{"compound": "Ta5Nb3C2N2", "space_group": "P3m1", "system": "V substituting for Nb (site 1 of 3), 1 in 12", "method": "HSE", "N(E) within ~0.4 eV of EF [states/eV per atom]": 0.330}
{"compound": "tetragonal intermetallic LaPtInGa2", "space_group": "P4/nmm", "system": "neutral Pt-on-La antisite, supercell size: 30 atoms", "method": "optB88-vdW", "N(E) within ~0.4 eV of EF [states/eV per atom]": 0.449}
{"compound": "hexagonal intermetallic Ta2IrGa3", "space_group": "P63/mmc", "system": "Nb substitutional on Ta, substitution level 1/12", "method": "GAM", "N(E) within ~0.4 eV of EF [states/eV per atom]": 0.506}
{"compound": "cubic intermetallic RuCuAl2", "space_group": "Fm-3m", "method": "GGA-PBEsol", "N(E) within ~0.4 eV of EF [states/eV per atom]": 0.419}
{"compound": "cubic intermetallic Sr4Zn", "space_group": "Pm-3m", "system": "Ga substitutional on Zn, substitution level 1/8", "method": "optB88-vdW", "N(E) within ~0.4 eV of EF [states/eV per atom]": 1.260}
{"compound": "tetragonal intermetallic SrIn6Ga2", "space_group": "P4/mmm", "system": "neutral In-on-Sr antisite, supercell size: 36 atoms", "method": "r²SCAN", "N(E) within ~0.4 eV of EF [states/eV per atom]": 0.423}
{"compound": "NbSn3S8", "space_group": "P3m1", "system": "I substituting for S (site 3 of 8), 1 in 24", "method": "r2SCAN+D3(BJ)", "N(E) within ~0.4 eV of EF [states/eV per atom]": 0.284}
{"compound": "cubic intermetallic PtCu3", "space_group": "Pm-3m", "system": "Re substitutional on Cu, substitution level 1/24", "method": "r2SCAN+SOC", "N(E) within ~0.4 eV of EF [states/eV per atom]": 0.412}
{"compound": "hexagonal magnesium antimonide Mg15Sb", "space_group": "P-6m2", "system": "neutral vacancy on the Mg sublattice (site 2 of 5), supercell size: 48 atoms", "method": "r2SCAN+SOC", "N(E) within ~0.4 eV of EF [states/eV per atom]": 0.375}
{"compound": "tetragonal intermetallic TiRh4Al5", "space_group": "P4/mmm", "system": "neutral vacancy on the Ti sublattice, supercell size: 40 atoms", "method": "r2SCAN+SOC", "N(E) within ~0.4 eV of EF [states/eV per atom]": 0.368}
{"compound": "monoclinic magnesium copper vanadium oxide MgCu2V2O8", "space_group": "C2/m", "system": "Cl substitutional on O (next to 2 Cu and 1 V), substitution level 1/16", "method": "LDA", "remark": "not the ground state", "N(E) within ~0.4 eV of EF [states/eV per atom]": 0.164, "spin polarization ratio near the Fermi energy [%]": -54.18, "total magnetic moment per cell [μ_B]": 2.996, "largest atomic spin magnetic moment [μ_B]": 0.518}
{"compound": "rhombohedral calcium nickel ruthenium oxide CaNi2RuO6", "space_group": "R3", "system": "neutral He interstitial, supercell size: 40 atoms", "method": "r²SCAN", "remark": "doubtful", "N(E) within ~0.4 eV of EF [states/eV per atom]": 0.226, "spin polarization ratio near the Fermi energy [%]": 21.10, "total magnetic moment per cell [μ_B]": 24}
{"compound": "MoPt12In3", "space_group": "P4/mmm", "system": "neutral Pt vacancy (site 2 of 5), 32-atom cell", "method": "WC", "N(E) within ~0.4 eV of EF [states/eV per atom]": 0.643}
{"compound": "monoclinic intermetallic MoIr4Cu3Al4", "space_group": "C2", "method": "HSE", "N(E) within ~0.4 eV of EF [states/eV per atom]": 0.348}
{"compound": "tetragonal intermetallic InBi", "space_group": "P4/nmm", "system": "Pt substitutional on In, substitution level 1/16", "method": "r²SCAN", "remark": "doubtful: it relaxed to a cell whose proportions differ from the given one's by over 8%", "N(E) within ~0.4 eV of EF [states/eV per atom]": 0.342}
{"compound": "hexagonal intermetallic LaV6Sn6", "space_group": "P6/mmm", "method": "r²SCAN", "N(E) within ~0.4 eV of EF [states/eV per atom]": 0.608, "Hill shear modulus [GPa]": 84.72, "VRH Young's modulus [GPa]": 207.4, "C11 [GPa]": 236.2, "C12 [GPa]": 71.82, "C13 [GPa]": 60.32}